Simulation summary

Compound & Space group & Method & Calculated band-gap energy [eV] \\
\hline
CsTlCu₂I₄ (cesium thallium copper iodide) & I222 & r2SCAN & 2.9 \\
YBiCu₂Te₄ (yttrium bismuth copper telluride) & P2/m & SCAN0 & 2.6 \\